Simulation summary

| Compound | Symmetry | System | Functional | Remark | Net spin on the atom (in its Voronoi cell) [electrons] |
|---|---|---|---|---|---|
| 4H-SiC | P63mc | interstitial Mo, 4H polytype, charge +1, spin 1/2, about C3v symmetry, nucleus: Si with 4 C at 1.86 to 1.89 Å, 4.91 Å from the atom with the most spin, mean of 3 alike | r²SCAN on HSE06 geometries | - | 0.002 |
| monoclinic hafnium dioxide | - | Mg-S pair (Mg_{Hf}–S_{O}), charge +1, spin 1/2, on the O site with 3 Hf at a mean 2.08 Å, about C1 symmetry, nucleus: Hf with 7 O at 2.02 to 2.25 Å and 1 S at 3.15 Å, 3.15 Å from the atom with the most spin | DD-PBE0 on HSE06 geometries | this charge is never the stable one | 0.003 |